First-principles data

compound; symmetry; system; functional; average DOS within approximately ±0.2 eV of the Fermi level [states/eV per atom]; DOS spin polarization near EF [%]; maximum local spin moment [μ_B]
VSnSe4; P-3m1, no. 164; on the lattice of TaSnSe4; r2SCAN+rVV10; 0.433; 70.59; 1.474